Simulation summary

Crystal & Space group & System & experimental value & Theory & Remark & Result \\
\hline
Sc2Si4O11 & P-1 & at 3 GPa & - & HSE06+D3(BJ) & - & calculated smallest direct gap 6.030 eV \\
hexagonal Re$_2$GaC & P6$_3$/mmc, No. 194 & 2.5 GPa & - & r²SCAN & - & electronic density of states near the Fermi level (within about 0.2 eV) 0.756 states/eV per atom \\
hexagonal Pd$_3$Co & P6$_3$/mmc, No. 194 & (0001) plane strained biaxially by +1.5% & Co0.25Pd0.75 (alloy, Fm-3m): magnetic anisotropy constant = 0.07 MJ/m³ (perpendicular film anisotropy Ku = MsHk/2, 50 nm sputtered film on MgO seed, nominal composition, approximate); unstrained Pd3Co (phase not stated): ordered moment = 2 μB (for Co, neutron diffraction) & PBEsol & - & electronic density of states near the Fermi level (within about 0.2 eV) 1.423 states/eV per atom; near-E$_F$ spin polarization -76.75 %; maximum local spin moment 2.086 μ_B; E$_{MAE}$ (easy axis > 0) 0.152 meV atom⁻¹; uniaxial magnetocrystalline anisotropy constant K$_u$ (positive for easy axis) 1.744 MJ/m³; orbital moment of the most magnetic element 0.129 μ_B \\
monoclinic Sn$_2$InTe$_4$ & P2/m, No. 10 & - & - & MACE-MPA-0 (machine-learned potential) & - & heat of formation -0.22 eV atom⁻¹ \\
NbCo2Sn & Fm-3m & - & - & r²SCAN & - & electronic density of states near the Fermi level (within about 0.2 eV) 0.412 states/eV per atom; average electron speed at the Fermi level 3.303 10⁵ m/s; near-E$_F$ spin polarization 92.55 %; maximum local spin moment 1.434 μ_B \\
monoclinic In$_2$Cu$_3$SnSb$_3$ & Cm, No. 8 & uniaxially strained by +3% along [010], zero transverse strain & - & r²SCAN & - & calculated electronic band gap 0.00 eV \\
monoclinic C$_6$H$_4$Br$_2$O$_2$Te & Pc, No. 7 & at the lattice parameters of C$_6$H$_4$Br$_2$O$_2$Se & - & DSH & - & calculated smallest direct gap 4.433 eV \\
monoclinic ordered TiSi$_{0.75}$Ge$_{0.25}$ & P2/m, No. 10 & uniaxially strained by +4.5% along [100], zero transverse strain & - & WC & - & electronic density of states near the Fermi level (within about 0.2 eV) 0.626 states/eV per atom; energy relative to the unstrained structure 14.92 meV atom⁻¹; uniaxial stress σ (positive in tension) 6.446 GPa \\
monoclinic Co$_2$Ni$_3$Pt$_3$Al$_4$ & Pm, No. 6 & 10 GPa & - & r²SCAN & - & magnetic moment 0.31 Bohr magnetons per atom \\
triclinic C$_{12}$H$_4$F$_4$Cl$_2$O$_2$ & P$\bar{1}$, No. 2 & 1 GPa & - & M06-SX & - & calculated electronic band gap 2.54 eV \\
monoclinic Y$_3$Te$_2$Se$_2$ & C2/m, No. 12 & - & - & r²SCAN & - & heat of formation -1.94 eV atom⁻¹ \\
NaCaCoH6 & F-43m & - & - & r²SCAN & - & effective mass of electrons 0.71 m_e \\
trigonal Sn$_3$S$_4$Te$_2$ & P3m1, No. 156 & - & - & rev-vdW-DF2 & - & heat of formation -0.31 eV atom⁻¹ \\
Ba2TiBiSe6 & R-3 & - & - & r²SCAN & - & heat of formation -1.34 eV atom⁻¹ \\
Sr2Pd3CuBi4 & P-4m2 & -2.4% uniaxial strain along [100] & - & r²SCAN & - & atomic volume 25.3 Å3/atom \\
VO2 & Cmcm & +0.75% biaxial strain in the (001) plane & - & r²SCAN & doubtful: the run may have ended in a false, metastable or unconverged electronic or spin state & electronic density of states near the Fermi level (within about 0.4 eV) 0.410 states/eV per atom; energy relative to the unstrained structure 3.343 meV atom⁻¹; average in-plane stress (σ$_{xx}$ + σ$_{yy}$)/2 (tensile > 0) 3.329 GPa \\